1. Au_i in amorphous SiO2, for q = +2, averaged over cells with only the lowest-energy site of each counted: r2SCAN (remark: a learned potential made the glass) atoms-in-molecules (AIM) charge on Au 1.01 e, M_tot 1 μ_B
2. Pd2 Si1 (space group P-62m), Au replacing Si (AuSi), most favorable crystallographically distinct site: r2SCAN partial charge on gold from Bader analysis -0.29 e, local magnetic moment on Au 0 μ_B, V_rel 9.1 Å^3, minimum Au-Pd distance 2.63 Å, minimum Au-Si distance 3.21 Å
3. N1 V2 (space group P-31m), migration of the Au interstitial: r2SCAN net atomic charge of Au from Bader analysis, lowest-energy state -1.51 e, magnetic moment of Au in the lowest-energy state 0 μ_B, relaxation volume in the lowest-energy state 22.4 Å^3, minimum Au-V distance in the ground state 2.32 Å
4. 4H-SiC (space group P63mc), Au at an interstitial site (Au_i), 4H polytype, charge +1, on the Si site with 4 C at 1.89 to 1.90 Å, atom: Au with 4 C at 2.05 to 2.44 Å and 1 Si at 2.27 Å, part of the defect: r2SCAN QTAIM atomic charge of Au in the ground state -0.23 e